r2SCAN+rVV10 run on polar o-phase (Pca21) Hf0.5Zr0.5O2 (010) film with 3 layers of metal ions and vacuum on both sides, polarization along the c axis, alternating Hf/Zr layers, bare surfaces (remark: not checked against measurements; it may have no barrier to the lower form; only metastable) finished: mean M–(μ_2-O) bond distance on the face with the lower vacuum energy level = 1.98 Å, mean net Bader charge of O with 2 nearest-neighbor cations at the face with the lower E_vac = -1.22 e, mean M–(μ_4-O) bond distance on the face with the lower vacuum energy level = 2.22 Å, mean net Bader charge of O with 4 nearest-neighbor cations at the face with the lower E_vac = -1.37 e
r2SCAN+rVV10 run on free-standing (101) slab of monoclinic (P21/c) ZrO2 with 7 cation layers, bare surfaces (remark: not checked against measurements) finished: mean bond length of surface oxygen with 2 cation neighbours = 1.99 Å, mean net Bader charge of surface O coordinated to 2 metal atoms = -1.27 e, mean bond length of surface oxygen with 3 cation neighbours = 2.14 Å, mean net Bader charge of surface O coordinated to 3 metal atoms = -1.32 e, mean bond length of surface oxygen with 4 cation neighbours = 2.19 Å, mean net Bader charge of surface O coordinated to 4 metal atoms = -1.37 e
r2SCAN+rVV10 run on unsupported 4-cation-layer HfO2 (001) slab cleaved from the tetragonal P42/nmc phase, Miller indices referred to a 3.6 × 3.6 × 5.2 Å cell, clean surface (remark: not checked against measurements; it may have no barrier to the lower form; only metastable) finished: mean bond length of surface oxygen with 2 cation neighbours = 2.01 Å, mean net Bader charge of surface O coordinated to 2 metal atoms = -1.26 e, mean bond length of surface oxygen with 4 cation neighbours = 2.24 Å, mean net Bader charge of surface O coordinated to 4 metal atoms = -1.33 e
r2SCAN+rVV10 run on I41/amd TiO2 (anatase) as a freestanding (100) slab 4 cation layers thick, bare surfaces (remark: not checked against measurements) finished: mean bond length of surface oxygen with 2 cation neighbours = 1.82 Å, mean net Bader charge of surface O coordinated to 2 metal atoms = -1.02 e, mean bond length of surface oxygen with 3 cation neighbours = 1.98 Å, mean net Bader charge of surface O coordinated to 3 metal atoms = -1.24 e